{"formula": "carbon diselenide", "sg": "P4₂/mnm, no. 136", "case": "optimized under 3 GPa with P41212 as input", "xc": "DFT-PBEsol", "remark": "doubtful: it includes the strain energy of another functional's geometry", "enthalpy with the P42/mnm phase taken as zero [meV atom⁻¹]": 0.34}
{"formula": "CS2", "sg": "Cmce", "case": "at 1.5 GPa", "xc": "r²SCAN+D3(BJ)", "enthalpy with the P42/mnm phase taken as zero [meV atom⁻¹]": -21.32}